formula, symmetry, system, theory, remark, result
Ag2InAlSSe3, No. 1, -, GGA-PBEsol, -, reciprocal of the direction-averaged inverse hole effective mass 0.271 m0; median photon energy of the optical transitions 4.309 eV
B2 BaSe, -, -, r²SCAN, -, reciprocal of the direction-averaged inverse hole effective mass 0.398 m0
Rb2PtC6N6, No. 162, fixed K2PtC6N6 cell, AM05, doubtful, reciprocal of the direction-averaged inverse hole effective mass 4.133 m0
In4Hf2SiO12, No. 1, -, r²SCAN, doubtful, reciprocal of the direction-averaged inverse hole effective mass 2.038 m0
Cu2InAlO4, No. 10, at 3 GPa, LDA, -, reciprocal of the direction-averaged inverse hole effective mass 1.063 m0
Mo3WS12, Cm, -, r2SCAN+rVV10, -, reciprocal of the direction-averaged inverse hole effective mass 0.791 m0; median photon energy of the optical transitions 3.247 eV
SeO2Cl2, No. 43, at 2 GPa, HSE06+D3, doubtful, reciprocal of the direction-averaged inverse hole effective mass 3.074 m0
CdGeCl4, No. 12, -, LDA, -, reciprocal of the direction-averaged inverse hole effective mass 1.303 m0